crystal; space group; case; functional; remark; net moment [μB/atom]
Ce2O3; P-3m1; -; DFT-PBEsol; -; 0.40
ZnMnSr₂O₂S₂; P3m1, No. 156; -; TM; -; 0.62
AuCuNi₄; P3̄m1, No. 164; 2/2 superlattice; OFR2; -; 0.37
Ti2Fe3Pt3; Pmmm; -; v2-sregTM; doubtful; 0.70